Simulation summary

the reaction chd* → cyclo[CH2CHCHCHCHCH]* + H* on Ir(111) precovered with 11.6 F per nm² (1.03 nm² cell, chd: 1,3-cyclohexadiene) was studied in harmonic transition-state theory on optB88-vdW//rev-vdW-DF2 (remark: the same calculation in rev-vdW-DF2 missed its lab check on clean surfaces' barriers; may be too fast, as any rise to the separated fragments isn't counted), where its log10 of the forward rate constant in s⁻¹ (200 °C) equals 8.7, its log10 of the forward rate constant in s⁻¹ (300 °C) equals 9.5 and its log10 of the forward rate constant in s⁻¹ (400 °C) equals 10.0.
Within rev-vdW-DF2, Ti(N(CH3)2)2Cl2 adsorbed on Al-terminated Al3Ti(110) is found to have a Ti-Cl bond length within the adsorbate of 2.39 Å.
the dissociative (e,2e) reaction of gas-phase IrS2 leading to neutral IrS and the S⁺ ion was studied in PBE0-D3(BJ)//ωB97X-D3(BJ) (remark: not checked against measurements), where its thermochemical threshold energy at 0 K equals 14.49 eV.
A free-standing 1.76 nm thick (111) film of Rh [Fm-3m] (8 atomic layers, with 8 H atoms/nm² adsorbed in an ordered layer on the top face, 300 K, current along [1-21]) was studied in PBEsol on rescaled r2SCAN geometries (remark: not checked against measurements; functionals differ widely on its moments), where its ballistic conductance per width equals 38.5 G₀/nm, its ballistic conductance per cross-sectional area equals 1.71 ×10¹⁵ S/m², its ratio to the bulk's ballistic conductance per area equals 0.736 and its ratio to the bulk's conductivity (at the same constant relaxation time) equals 0.566.
Tetrakis(dimethylamido)hafnium adsorbed on a full inhibitor layer of acetic acid (bound by AcOH + OH* → C2H3O2* + H2O; 4.1 per nm²), less one molecule per cell, on model native oxide of Mo: a-MoO3, 4.1 OH nm⁻² (1.46 nm² cell, gas at 10 Pa) was studied in transition-state theory on r2SCAN+rVV10 (remark: not checked against measurements; a structure isn't fully relaxed; its electronic state is in doubt; one patch of a glass that a learned potential made; the reference layer relaxed to a lower form; with estimated vibrations), where its log10 of the equilibrium fractional coverage by the intact molecule, ignoring reactions (250 °C) equals -0.2.
Within PBEsol, RhBe [Pm-3m] (r2SCAN structure) is found to have a ballistic conductance per area (across the (001) plane) of 1.40 ×10¹⁵ S/m², a ballistic conductance per area (across the (110) plane) of 1.43 ×10¹⁵ S/m² and a ballistic conductance per area (across the (111) plane) of 1.44 ×10¹⁵ S/m².
A substitutional Al atom complexed with a Cr interstitial in c-silicon (charge 0, spin 5/2, about C3v symmetry, nucleus: Si with 3 Si at 2.34 to 2.39 Å, 1 Al at 2.48 Å and 1 Cr at 2.73 Å, 2.73 Å from the atom with the most spin, mean of 3 alike) was studied in HSE06 (remark: the isotropic part lacks core polarization), where its isotropic ²⁹Si hyperfine coupling a equals 1.21 MHz and its axial ²⁹Si hyperfine coupling b (A∥ = a + 2b) equals -1.56 MHz.
the reaction NH* → H* + N* on Si-terminated tetragonal MoSi2(112) was studied in harmonic transition-state theory on optB88-vdW//rev-vdW-DF2 (remark: the same calculation in rev-vdW-DF2 missed its lab check on barriers), where its log10 of the forward rate constant in s⁻¹ (200 °C) equals 0.9, its log10 of the forward rate constant in s⁻¹ (300 °C) equals 3.1 and its log10 of the forward rate constant in s⁻¹ (400 °C) equals 4.6.
Within r2SCAN, an In atom (neighbours O at 2.09, 2.11, 2.18, 2.20 and 2.31 Å; nearest metal Ga at 2.86 Å; 2.78 Å from the defect) at an O vacancy (charge +1; the missing O was bonded to 2 In, 1 Ga and 1 Zn; nearest metals In at 1.9 Å, Zn at 2.3 Å, In at 2.8 Å, Ga at 3.3 Å and Ga at 3.4 Å) in amorphous InGaZnO4 (cooled at 270 K/ps) (remark: a learned potential made the glass; it may ionize in a larger cell; this form is never the stable one in HSE06) is found to have a net s spin on the atom (in its PAW sphere) of 0.005 electrons, a net p spin on the atom (in its PAW sphere) of 0.000 electrons and a net d spin on the atom (in its PAW sphere) of 0.000 electrons.
Within rev-vdW-DF2//r2SCAN+rVV10, the reaction MoF6 → MoF5* + F* at a full inhibitor layer of trimethoxy(propyl)silane (bound by Si(nPr)(OMe)3 + H* → SiC5H13O2* + CH4O; 2.8 per nm²) on amorphous SiO2 film surface with an areal OH density of 4.1/nm² (1.45 nm² cell) (remark: not checked against measurements; includes a rearrangement of the surface; one patch of a glass that a learned potential made; the slab has a lower form) is found to have a reaction energy (from the separated reactants to the adsorbed products) of 0.37 eV.
layered hexagonal (held flat) GaN with Gd on 16.7% of the cation sites (clamped to the wurtzite phase's (0001) plane at -3% biaxial strain, one quasi-random Ga40Gd8N48 cell) was studied in LDA (remark: not checked against measurements), where its energy relative to the wurtzite film equals 541.0 meV per formula unit.
ZrCo2Si2 [I4/mmm] (r2SCAN structure) was studied in PBEsol + Boltzmann transport with a constant mean free path (remark: the same calculation in r2SCAN missed its lab check), where its apparent carrier density from the size of the mean Hall coefficient at 295 K equals 31.2 ×10²² cm⁻³ and its Hall mobility at 295 K per nm of mean free path equals 0.163 cm²/(V s).